Simulation summary

[r²SCAN] A15 AuNb3: interband ε2 (3 eV) = 17, interband ε2 (5 eV) = 8.7
[r2SCAN+rVV10] ordered Ba3Sb0.5AsP0.5 (space group No. 14): electron density of states mass = 0.28 m_e, effective density of conduction states at 300 K = 3.7e+18 per cm³, distance to the next conduction band = 0.52 eV, hole mass = 2.7 m_e, hole density of states mass = 2.5 m_e, effective density of valence states at 300 K = 1e+20 per cm³
[r²SCAN] P2RuSc6 (space group No. 189): density = 4.14 g/cm³
[r²SCAN] CaPtIn (space group Pnma): nearest neighbours (Pt–In) = 2.76 Å, nearest neighbours (Ca–Pt) = 3.06 Å
[r²SCAN] Ba2In17 (space group No. 166): resistivity times mean free path along worst axis = 19.9 ×10⁻¹⁶ Ω m²
[r²SCAN] Hf2Ir9Sc (space group No. 123): interband ε2 (0.5 eV) = 58, interband ε2 (0.75 eV) = 42, interband ε2 (1 eV) = 39, interband ε2 (1.25 eV) = 45, interband ε2 (1.5 eV) = 25, interband ε2 (2 eV) = 24
[r²SCAN] Al4Au4Ba3 (space group No. 63): plasma frequency = 2.25 eV, rms Fermi velocity = 3.34 ×10⁵ m/s, resistivity times mean free path = 34.9 ×10⁻¹⁶ Ω m², lowest plasma frequency = 2.17 eV, highest plasma frequency = 2.36 eV, resistivity times mean free path along best axis = 31.5 ×10⁻¹⁶ Ω m²
[r²SCAN] O6Sr3Te (space group No. 2): distance to the next valence band = 0.00 eV
[r²SCAN] BaTiTeO6 (space group P312): electron mass (in the ab plane) = 0.69 m_e, electron mass (along c) = 3.8 m_e
[r²SCAN] Ba3MgTe2O9 (space group P-3m1): nearest neighbours (Te–O) = 1.96 Å, nearest neighbours (Mg–O) = 2.14 Å, nearest neighbours (Ba–O) = 2.91 Å
[r²SCAN] Al6AuNi5 (space group No. 65): reflectance (450 nm) = 54 %, reflectance (550 nm) = 47 %, reflectance (633 nm) = 36 %, reflectance (650 nm) = 34 %
[r2SCAN+rVV10 shifted to the HSE06 gap] AgErRaTe3 (space group No. 63): refractive index at long wavelengths = 2.78, electronic permittivity = 7.72, refractive index at 589 nm = 3.12, birefringence at long wavelengths = 0.081, birefringence at 589 nm = 0.055, onset of direct absorption at 1 per μm = 2.10 eV
[r2SCAN+rVV10] CsRbCl6 (space group P2/m): theoretical band gap = 2.68 eV
[r²SCAN] FeNb2Si2 (space group No. 71): magnetisation = 0.30 T, spin polarisation at Fermi level = -46 %
[HSE06] CSY2 (space group No. 194): theoretical band gap = 0.67 eV
[r²SCAN] Cs2SrAs2O7 (space group C2/c): electron mass (at 4° from c) = 0.46 m_e, electron mass (at 4° from the normal to the bc plane) = 0.49 m_e, electron mass (along b) = 0.50 m_e
[r²SCAN] Ba2Cu (space group No. 12): magnetisation = 0.015 T, spin polarisation at Fermi level = 10 %
[r²SCAN] ordered BaIn0.5Ga1.5Sn2 (space group No. 115): unscreened plasma energy of free electrons = 5.22 eV, least unscreened plasma energy over polarisations = 1.41 eV, lowest plasmon = 11.25 eV, sunlight absorbed by an opaque piece = 37 %, daylight through a 10 nm film = 16 %, width of hyperbolic range = 0.43 eV
[r2SCAN+U] Al2AsMnO8 (space group No. 65): nearest neighbours (As–O) = 1.82 Å, nearest neighbours (Mn–O) = 1.85 Å, nearest neighbours (Al–O) = 1.86 Å
[r²SCAN] Ba2O8Zr3 (space group No. 12): elastic constant (C44) = 51.5 GPa, elastic constant (C55) = 51.2 GPa, elastic constant (C66) = 19.8 GPa, elastic constant (C15) = -2.3 GPa, elastic constant (C25) = -2.6 GPa, elastic constant (C35) = -19.0 GPa
[r²SCAN] Ni2RhTi (space group No. 123): electrons per atom (filled shells, Ti 3d) = 2.9, band centre from the Fermi level (filled shells, Ti 3d) = -2.74 eV, electrons per atom (filled shells, Ni 3d) = 8.8, band centre from the Fermi level (filled shells, Ni 3d) = -2.10 eV, electrons per atom (filled shells, Rh 4d) = 8.4, band centre from the Fermi level (filled shells, Rh 4d) = -3.18 eV
[r2SCAN+rVV10] DyPSeS3 (space group P-1): nearest neighbours (P–S) = 2.00 Å, nearest neighbours (P–Se) = 2.22 Å, nearest neighbours (Dy–S) = 2.71 Å
[r²SCAN] N2STi4Zn (space group No. 187): states at the Fermi level = 0.48 per eV per atom
[r²SCAN] Al3CoCu2Hf3 (space group No. 189): nearest neighbours (Cu–Al) = 2.48 Å, nearest neighbours (Co–Al) = 2.53 Å, nearest neighbours (Hf–Co) = 2.61 Å